| Compound | Case | Theory | Remark | Result |
|---|---|---|---|---|
| amorphous phase of InGaZnO$_4$ (3 K/ps quench) | O atom (bonded to 3 Ga; 3.00 Å from the defect) at an O vacancy holding one H (charge +1; as H on metal; the missing O was bonded to 2 In, 1 Ga and 1 Zn; nearest metals In at 2.1 Å, Zn at 2.2 Å, Ga at 2.2 Å, In at 2.8 Å and Ga at 3.3 Å) | r2SCAN meta-GGA | not checked against measurements; a learned potential made the glass; includes a lasting rearrangement of the glass; without the cell's charged background, about 0.2 eV higher per unit of positive charge; with the core hole its sign may differ | initial-state O 1s binding-energy shift (relative to its element's mean in the defect-free film) 0.41 eV; initial-state O 1s binding-energy shift (relative to the same atom without the defect) 0.28 eV |
| non-crystalline In-Ga oxide of metal composition In:Ga = 1:5 | O atom (bonded to 3 Ga; 3.99 Å from the defect) at an O vacancy holding one H (charge +1; as H on metal; the missing O was bonded to 3 Ga; nearest metals Ga at 1.8 Å, Ga at 1.8 Å, Ga at 2.2 Å, Ga at 3.5 Å and Ga at 3.9 Å) | r2SCAN meta-GGA | not checked against measurements; a learned potential made the glass; without the cell's charged background, about 0.2 eV higher per unit of positive charge; with the core hole its sign may differ | initial-state O 1s binding-energy shift (relative to its element's mean in the defect-free film) 0.51 eV; initial-state O 1s binding-energy shift (relative to the same atom without the defect) 0.45 eV |
| amorphous indium gallium zinc oxide with an atomic ratio of In:Ga:Zn = 1:1:2 | O atom (bonded to 1 In and 3 Zn; 2.40 Å from the defect) at interstitial H (charge -1; as a hydroxyl; nearest metals Zn at 2.3 Å, Zn at 2.5 Å, Zn at 2.6 Å, In at 2.9 Å and Zn at 2.9 Å) | r2SCAN meta-GGA | not checked against measurements; a learned potential made the glass; it may ionize in a larger cell; metals trap two of the electrons, and in HSE06 such forms are almost never as stable as charge +1; includes a lasting rearrangement of the glass; without the cell's charged background, about 0.2 eV higher per unit of positive charge; with the core hole its sign may differ | initial-state O 1s binding-energy shift (relative to its element's mean in the defect-free film) -0.02 eV; initial-state O 1s binding-energy shift (relative to the same atom without the defect) -0.07 eV |
| amorphous indium gallium zinc oxide with an atomic ratio of In:Ga:Zn = 4:1:1 | O atom (bonded to 3 In and 1 Zn; 3.38 Å from the defect) (the higher in shift of 2 such) at interstitial H (charge +1; as a hydroxyl; nearest metals In at 2.3 Å, In at 2.6 Å, Zn at 2.6 Å, In at 2.6 Å and In at 2.8 Å) | r2SCAN meta-GGA | not checked against measurements; a learned potential made the glass; without the cell's charged background, about 0.2 eV higher per unit of positive charge; with the core hole its sign may differ | initial-state O 1s binding-energy shift (relative to its element's mean in the defect-free film) 0.21 eV; initial-state O 1s binding-energy shift (relative to the same atom without the defect) 0.02 eV |
| amorphous In$_2$O$_3$ (a-In$_2$O$_3$) | O atom (bonded to 3 In; 2.65 Å from the defect) at an O vacancy (charge 0; the missing O was bonded to 3 In; nearest metals In at 1.9 Å, In at 2.4 Å, In at 3.1 Å, In at 3.7 Å and In at 3.8 Å) | r2SCAN meta-GGA | not checked against measurements; a learned potential made the glass; the structure isn't a minimum in HSE06; it may ionize in a larger cell; includes a lasting rearrangement of the glass; with the core hole its sign may differ | initial-state O 1s binding-energy shift (relative to its element's mean in the defect-free film) -0.19 eV; initial-state O 1s binding-energy shift (relative to the same atom without the defect) 0.29 eV |
| amorphous indium gallium zinc oxide with an atomic ratio of In:Ga:Zn = 2:1:1 | O atom (bonded to 2 In and 1 Ga; 3.74 Å from the defect) at interstitial H (charge +1; as a hydroxyl; nearest metals Zn at 2.5 Å, In at 2.5 Å, In at 2.6 Å, Ga at 2.7 Å and In at 3.1 Å) | r2SCAN meta-GGA | not checked against measurements; a learned potential made the glass; without the cell's charged background, about 0.2 eV higher per unit of positive charge; with the core hole its sign may differ | initial-state O 1s binding-energy shift (relative to its element's mean in the defect-free film) 0.22 eV; initial-state O 1s binding-energy shift (relative to the same atom without the defect) 0.17 eV |
| amorphous indium gallium zinc oxide with an atomic ratio of In:Ga:Zn = 4:2:3 | O atom (bonded to 3 In; 3.66 Å from the defect) at an O vacancy holding one H (charge -1; as H on metal; the missing O was bonded to 1 In, 1 Ga and 1 Zn; nearest metals Zn at 1.8 Å, In at 1.8 Å, In at 2.8 Å, In at 2.9 Å and Ga at 3.1 Å) | r2SCAN meta-GGA | not checked against measurements; a learned potential made the glass; metals trap two of the electrons, and in HSE06 such forms are almost never as stable as charge +1; without the cell's charged background, about 0.2 eV higher per unit of positive charge; with the core hole its sign may differ | initial-state O 1s binding-energy shift (relative to its element's mean in the defect-free film) -0.64 eV; initial-state O 1s binding-energy shift (relative to the same atom without the defect) -0.27 eV |
| amorphous indium gallium zinc oxide with an atomic ratio of In:Ga:Zn = 5:1:6 | O atom (bonded to 1 In and 3 Zn; 3.04 Å from the defect) at an O vacancy holding one H (charge +1; as H on metal; the missing O was bonded to 1 In, 1 Ga and 2 Zn; nearest metals Ga at 1.8 Å, Zn at 2.0 Å, In at 2.1 Å, Zn at 2.7 Å and Zn at 3.0 Å) | r2SCAN meta-GGA | not checked against measurements; a learned potential made the glass; without the cell's charged background, about 0.2 eV higher per unit of positive charge; with the core hole its sign may differ | initial-state O 1s binding-energy shift (relative to its element's mean in the defect-free film) -0.10 eV; initial-state O 1s binding-energy shift (relative to the same atom without the defect) -0.07 eV |
| amorphous indium gallium zinc oxide with an atomic ratio of In:Ga:Zn = 2:1:2 | O atom (bonded to 2 In, 1 Ga and 1 Zn; 2.78 Å from the defect) at an O vacancy (charge 0; the missing O was bonded to 1 In, 1 Ga and 2 Zn; nearest metals Zn at 1.5 Å, Ga at 1.7 Å, In at 1.9 Å, Zn at 2.6 Å and Zn at 3.6 Å) | r2SCAN meta-GGA | not checked against measurements; a learned potential made the glass; with the core hole its sign may differ | initial-state O 1s binding-energy shift (relative to its element's mean in the defect-free film) -0.68 eV; initial-state O 1s binding-energy shift (relative to the same atom without the defect) 0.01 eV |
| non-crystalline In-Ga oxide of metal composition In:Ga = 1:1 | O atom (bonded to 2 In and 1 Ga; 2.86 Å from the defect) at an O vacancy holding two H (charge 0; as two H on metals; the missing O was bonded to 1 In and 2 Ga; nearest metals Ga at 1.9 Å, Ga at 2.0 Å, In at 2.2 Å, In at 3.2 Å and Ga at 3.2 Å) | r2SCAN meta-GGA | not checked against measurements; a learned potential made the glass; with the core hole its sign may differ | initial-state O 1s binding-energy shift (relative to its element's mean in the defect-free film) -0.25 eV; initial-state O 1s binding-energy shift (relative to the same atom without the defect) -0.10 eV |
| amorphous indium gallium zinc oxide with an atomic ratio of In:Ga:Zn = 10:1:1 | O atom (bonded to 3 In; 1.68 Å from the defect) at an O vacancy holding two H (charge +2; as one H on metal and a hydroxyl; the missing O was bonded to 2 In, 1 Ga and 1 Zn; nearest metals In at 2.1 Å, Zn at 2.2 Å, In at 2.2 Å, Ga at 2.4 Å and Ga at 3.7 Å) | r2SCAN meta-GGA | not checked against measurements; a learned potential made the glass; without the cell's charged background, about 0.2 eV higher per unit of positive charge; with the core hole its sign may differ | initial-state O 1s binding-energy shift (relative to its element's mean in the defect-free film) -0.14 eV; initial-state O 1s binding-energy shift (relative to the same atom without the defect) 0.17 eV |
| amorphous indium gallium zinc oxide with an atomic ratio of In:Ga:Zn = 2:2:1 | O atom (neighbours Ga at 1.82 Å (which has 4 O), Ga at 1.88 Å (6 O), Ga at 2.07 Å (5 O); 2.54 Å from the defect) at interstitial H (charge -1; as H on metal; nearest metals Ga at 1.8 Å, In at 2.0 Å, In at 2.7 Å, In at 3.0 Å and Ga at 3.0 Å) | r2SCAN meta-GGA | not checked against measurements; a learned potential made the glass; usually not the lowest form at this charge; without the cell's charged background, about 0.2 eV higher per unit of positive charge; with the core hole its sign may differ | initial-state O 1s binding-energy shift (relative to its element's mean in the defect-free film) -0.33 eV; initial-state O 1s binding-energy shift (relative to the same atom without the defect) -0.47 eV |
| amorphous In-Zn oxide (In:Zn = 1:3) | O atom (neighbours Zn at 1.94 Å (which has 4 O), Zn at 2.02 Å (5 O), Zn at 2.03 Å (4 O), Zn at 2.07 Å (4 O)), defect-free, quenched sample 2 | r2SCAN meta-GGA | not checked against measurements; a learned potential made the glass | initial-state O 1s binding-energy shift (relative to its element's mean in the defect-free film) 0.40 eV |
| amorphous Ga2O3 | O atom (bonded to 3 Ga; 1.43 Å from the defect) at an O vacancy (charge +2; the missing O was bonded to 3 Ga; nearest metals Ga at 1.9 Å, Ga at 2.1 Å, Ga at 2.3 Å, Ga at 3.0 Å and Ga at 3.1 Å) | r2SCAN meta-GGA | not checked against measurements; a learned potential made the glass; includes a lasting rearrangement of the glass; without the cell's charged background, about 0.2 eV higher per unit of positive charge; with the core hole its sign may differ | initial-state O 1s binding-energy shift (relative to its element's mean in the defect-free film) 0.41 eV; initial-state O 1s binding-energy shift (relative to the same atom without the defect) 0.05 eV |
| amorphous indium gallium zinc oxide with an atomic ratio of In:Ga:Zn = 1:3:6 | O atom (bonded to 1 Ga and 2 Zn; 1.71 Å from the defect) at interstitial H (charge +1; as a hydroxyl; nearest metals Zn at 2.4 Å, Ga at 2.4 Å, Ga at 2.5 Å, Ga at 2.5 Å and Zn at 2.6 Å) | r2SCAN meta-GGA | not checked against measurements; a learned potential made the glass; includes a lasting rearrangement of the glass; without the cell's charged background, about 0.2 eV higher per unit of positive charge; with the core hole its sign may differ | initial-state O 1s binding-energy shift (relative to its element's mean in the defect-free film) 0.44 eV; initial-state O 1s binding-energy shift (relative to the same atom without the defect) 0.10 eV |
| amorphous In-Ga-Zn oxide (In:Ga:Zn = 3:1:2) | O atom (bonded to 2 In and 1 Ga; 3.83 Å from the defect) at an O vacancy holding two H (charge 0; as two H on metals; the missing O was bonded to 1 In, 1 Ga and 2 Zn; nearest metals Zn at 1.9 Å, Ga at 1.9 Å, Zn at 2.2 Å, In at 2.8 Å and Ga at 3.4 Å) | r2SCAN meta-GGA | not checked against measurements; a learned potential made the glass; with the core hole its sign may differ | initial-state O 1s binding-energy shift (relative to its element's mean in the defect-free film) 0.41 eV; initial-state O 1s binding-energy shift (relative to the same atom without the defect) 0.07 eV |
| amorphous In-Zn oxide (In:Zn = 5:1) | O atom (bonded to 3 In and 1 Zn; 3.83 Å from the defect) at an O vacancy holding two H (charge +2; as one H on metal and a hydroxyl; the missing O was bonded to 4 In and 1 Zn; nearest metals Zn at 2.0 Å, In at 2.3 Å, In at 2.6 Å, In at 2.7 Å and In at 2.8 Å) | r2SCAN meta-GGA | not checked against measurements; a learned potential made the glass; without the cell's charged background, about 0.2 eV higher per unit of positive charge; with the core hole its sign may differ | initial-state O 1s binding-energy shift (relative to its element's mean in the defect-free film) 0.13 eV; initial-state O 1s binding-energy shift (relative to the same atom without the defect) 0.04 eV |
| non-crystalline Ga-Zn oxide of metal composition Ga:Zn = 1:5 | O atom (bonded to 1 Ga and 3 Zn; 2.93 Å from the defect) at an O vacancy (charge +2; the missing O was bonded to 1 Ga and 2 Zn; nearest metals Zn at 2.3 Å, Zn at 2.6 Å, Zn at 2.7 Å, Zn at 2.7 Å and Ga at 3.1 Å) | r2SCAN meta-GGA | not checked against measurements; a learned potential made the glass; includes a lasting rearrangement of the glass; without the cell's charged background, about 0.2 eV higher per unit of positive charge; with the core hole its sign may differ | initial-state O 1s binding-energy shift (relative to its element's mean in the defect-free film) 0.42 eV; initial-state O 1s binding-energy shift (relative to the same atom without the defect) -0.15 eV |
| non-crystalline In-Zn oxide of metal composition In:Zn = 1:5 | O atom (bonded to 1 In and 3 Zn; to 1 In and 4 Zn without the defect; 2.55 Å from the defect) at an O vacancy (charge +2; the missing O was bonded to 2 In and 2 Zn; nearest metals In at 1.8 Å, Zn at 2.2 Å, Zn at 2.5 Å, In at 2.9 Å and Zn at 3.2 Å) | r2SCAN meta-GGA | not checked against measurements; a learned potential made the glass; without the cell's charged background, about 0.2 eV higher per unit of positive charge; with the core hole its sign may differ | initial-state O 1s binding-energy shift (relative to its element's mean in the defect-free film) 0.25 eV; initial-state O 1s binding-energy shift (relative to the same atom without the defect) 0.18 eV |
| amorphous In-Ga-Zn oxide (In:Ga:Zn = 5:1:3) | O atom (neighbours Ga at 1.84 Å (which has 4 O), In at 2.19 Å (6 O), In at 2.28 Å (6 O), Zn at 2.35 Å (5 O); 2.68 Å from the defect) at an O vacancy (charge +2; the missing O was bonded to 2 In and 1 Zn; nearest metals Zn at 2.2 Å, In at 2.3 Å, In at 2.7 Å, Zn at 3.2 Å and In at 3.3 Å) | r2SCAN meta-GGA | not checked against measurements; a learned potential made the glass; without the cell's charged background, about 0.2 eV higher per unit of positive charge; with the core hole its sign may differ | initial-state O 1s binding-energy shift (relative to its element's mean in the defect-free film) 0.37 eV; initial-state O 1s binding-energy shift (relative to the same atom without the defect) 0.53 eV |
| amorphous In-Ga-Zn oxide (In:Ga:Zn = 3:2:1) | O atom (bonded to 2 In and 1 Ga; 3.77 Å from the defect) at interstitial H (charge +1; as a hydroxyl; nearest metals In at 2.4 Å, In at 2.6 Å, Ga at 2.6 Å, Ga at 2.6 Å and Zn at 2.7 Å) | r2SCAN meta-GGA | not checked against measurements; a learned potential made the glass; without the cell's charged background, about 0.2 eV higher per unit of positive charge; with the core hole its sign may differ | initial-state O 1s binding-energy shift (relative to its element's mean in the defect-free film) 0.16 eV; initial-state O 1s binding-energy shift (relative to the same atom without the defect) 0.02 eV |
| non-crystalline In-Ga oxide of metal composition In:Ga = 3:1 | O atom (bonded to 2 In and 1 Ga; 3.21 Å from the defect) at interstitial H (charge +1; as a hydroxyl; nearest metals In at 2.6 Å, In at 2.6 Å, Ga at 2.8 Å, In at 2.8 Å and In at 3.2 Å) | r2SCAN meta-GGA | not checked against measurements; a learned potential made the glass; includes a lasting rearrangement of the glass; without the cell's charged background, about 0.2 eV higher per unit of positive charge; with the core hole its sign may differ | initial-state O 1s binding-energy shift (relative to its element's mean in the defect-free film) -0.13 eV; initial-state O 1s binding-energy shift (relative to the same atom without the defect) 0.13 eV |